Simulation summary

formula  method  shortest bond from adsorbate C to surface Pt [Å]  longest C-C bond length within the adsorbate [Å]  C-O bond length within the adsorbate [Å]
CH₂C(O)CHCHCHCH adsorbate on Pt(111)  rev-vdW-DF2  2.05  1.53  1.22